| Crystal | Case | Functional | Remark | Result |
|---|---|---|---|---|
| otherwise H-terminated Si(001)-(2×1) with a top layer of Ge | reaction Cl* + H* → HCl(g) (recombinative desorption) at the two atoms of one dimer (Ge-Cl and Ge-H), in-plane supercell area 2.36 nm² | ωB97M-V//r2SCAN+rVV10 | not checked against measurements | overall reaction energy, products separated 2.29 eV; surface reaction energy excluding product desorption 1.95 eV; desorption energy of the gaseous product 0.33 eV |
| the gas-phase dissociation Me-amd → CH3NC(CH3)N + CH3 | parent molecule: the neutral radical of the N,N'-dimethylacetamidinato ligand | r2SCAN-D4//ωB97X-D3(BJ) | not checked against measurements | bond dissociation energy at 0 K 2.90 eV |
| gas-phase reaction Mo(PF3)5 → Mo(PF3)4 + PF3 | - | a collision-limit estimate on PBE0-D3(BJ) | not checked against measurements | log10 k∞ (s⁻¹), upper bound, 200 °C -0.5; log10 k∞ (s⁻¹), upper bound, 300 °C 2.7; log10 k∞ (s⁻¹), upper bound, 400 °C 5.0 |
| hydrogenated amorphous silicon carbonitride (SiCN:H) with 39% H (modelled as Si36N22C28H54) | reaction Si-CH3 + H2O → Si-OH + CH4 of one molecule with one Si-CH3 bond, at one 1.87 Å bond picked as typical, with the attacked Si bonded to 1 H and 3 C, and the leaving C to 3 H and 1 Si at angles of 105°, 113° and 114° to the bond | transition-state theory on r2SCAN+rVV10 | not checked against measurements; the glass is a bond-switching model; no tunnelling or back reaction | log₁₀(k0/s⁻¹) at 900 °C, with the zero-point term absorbed into the prefactor k0 11.8 |
| polar orthorhombic (Pca21) ZrO2 with Ba on 3.12% of the cation sites and compensating vacancies on 1.56% of the O sites | (111) film at 0% biaxial strain, one quasi-random Zr31BaO63 cell | r2SCAN+rVV10 | - | V/N_cation 34.20 Å³; avg. polar displacement of anions vs. ideal fluorite lattice sites 0.292 angstrom; mean in-plane stress (tensile positive) -0.2 GPa |
| clean W(110) | C atom (bonded to 3 H and C; one of 2 alike) of intact adsorbed 3-hexyne, at a coverage of 0.88/nm² | RPBE ΔSCF on r2SCAN+rVV10 geometries | its lab check passed, but had no case like this | C 1s BE (vs. EF, one-point calibration to experiment) 284.83 eV |
| In-Ga-Zn oxide (amorphous, 4:1:1 metal atomic ratio) | Zn atom (bonded to 5 O; to 4 O without the defect; 2.74 Å from the defect) at interstitial H (charge -1; as a hydroxyl; nearest metals Zn at 2.3 Å, Ga at 2.5 Å, In at 2.5 Å, Zn at 2.7 Å and Ga at 2.8 Å) | LAK on r2SCAN geometries | such values missed their lab check; a learned potential made the glass; it may ionize in a larger cell; metals trap two of the electrons, and in HSE06 such forms are almost never as stable as charge +1 | ⁶⁷Zn quadrupolar coupling constant C_Q -25.4 MHz |
| F-passivated 2×1 Si(100) surface with each dimer atom capped by a single F | recoil ejection of F from the surface, kick 50° from the outward normal at a random open azimuth to the F atom, which has 1 F-Si bond to the surface and is outermost, 1.18 nm² cell at 0 K, one trajectory after a recoil of 9.212 eV | r2SCAN molecular dynamics | - | magnetic moment from the spin density inside the F's atomic spheres at a simulation time of 9.76 fs 0.00 μB; magnetic moment from the spin density inside the F's atomic spheres at a simulation time of 22.88 fs 0.00 μB; magnetic moment from the spin density inside the F's atomic spheres at a simulation time of 44.21 fs 0.60 μB; magnetic moment from the spin density inside the F's atomic spheres at a simulation time of 64.37 fs 0.62 μB; magnetic moment from the spin density inside the F's atomic spheres at a simulation time of 83.08 fs 0.63 μB |
| intermediate of the gas-phase oxidative addition Rh(EtCp) + SiH4 → RhH(EtCp)(SiH3) | multiplicity = 3, bonds present: both old and new | ωB97X-D3(BJ) | - | S_rel (298 K, 1 bar, separated reactants as zero) -142.1 J/(mol K); net charge of the first reactant fragment from Hirshfeld population analysis 0.17 e; α minus β electron population on the first reactant's atoms 1.87 |
| Sc-doped layered hexagonal GaN (33.3% of cation sites, layers held flat) | -1% biaxial strain relative to the wurtzite phase's (0001) plane, one Ga32Sc16N48 SQS cell | r2SCAN | not checked against measurements | energy relative to the wz film 382.0 meV per formula unit |
| bare Cu2O(111) | ordered monolayer of the thiol C11H25NS (R-SH → RS* + H*, R = 11-aminoundecyl, H* on a surface anion) | optB88-vdW on rev-vdW-DF2 geometries | this kind of calculation missed its lab check; a non-stoichiometric surface may be more stable; at one density or more, the molecules pull a cation off the surface, and may etch it; at one density or more, includes a rearrangement of the surface | energetically most favourable coverage on a per-molecule basis, of 3.23 and 4.84 4.84 molecules/nm² |
| vanadium-doped 2H-MoS2 (P63/mmc) at a doping level of 3.7×10²⁰ atoms/cm³ (2% Mo-site substitution) | layered bulk crystal, periodic neutral dopants, pristine r2SCAN+rVV10 cell, no SOC | LAK on r2SCAN+rVV10 geometries | not checked against measurements | E_VBM − EF 0.221 eV; energy difference between the conduction band edge and the Fermi level (Ec − EF) 1.269 eV |